DFT results

With HSE06, we obtain for the Si_Zr-Nb_Zr complex in monoclinic zirconia (charge 0, spin 1/2, about C1 symmetry, nucleus: Zr with 7 O at 2.03 to 2.31 Å, 3.94 Å from the atom with the most spin) (remark: hardly checked against measurements for such a metal; the isotropic part lacks core polarization) an axial hyperfine parameter b of ⁹¹Zr (defined by A∥ = a + 2b) of -0.58 MHz.